DFT results

| Compound | Space group | System | Functional | Remark | Result |
|---|---|---|---|---|---|
| H-covered Si(001)-2×1, with one C atom just under the site | - | reaction Si3H8(g) + H* → SiH3* + Si2H6(g) (exchange with a surface group; the molecule's Si atom gives one of its own H atoms to the leaving group, and takes the surface's) at a surface Si atom, 2.36 nm² cell | HSE06-D3(BJ)//r2SCAN+rVV10 | not checked against measurements; a lower path may exist; the saddle covers only part of the step | forward reaction barrier from the adsorbed state 1.92 eV; transition-state energy relative to the separated reactants 1.28 eV; reverse barrier from the adsorbed products 1.86 eV; overall energy barrier including desorption (largest rise from any state to a later one) 1.92 eV |
| Pt2HgSe3 | P-3m1 | after r2SCAN structural relaxation | r2SCAN + Boltzmann transport with a constant relaxation time | this method missed its lab check on Hall coefficients for a constant mean free path | low-field ordinary Hall constant at 295 K for a field applied along the a direction (positive if hole-like) -105 ×10⁻¹⁰ m³/C; low-field ordinary RH (295 K, H ∥ c) -95.8 ×10⁻¹⁰ m³/C; orientation-averaged normal Hall coefficient at 295 K (low field, negative for n-type conduction) -102 ×10⁻¹⁰ m³/C |
| gaseous AsF⁻ | - | anion of: arsenic monofluoride | ωB97M-V//ωB97X-D3(BJ) | - | multiplicity of the electronic ground state 2 |
| Cu | Fm-3m | type A step (close-packed edge, {100}-type riser) between (111) terraces, single-layer height, without reconstruction | LDA on rescaled PBEsol geometries | not checked against measurements; not resolved from the numerical error | step-step interaction coefficient A (energy per unit length A/w², terrace width w) -23 meV Å |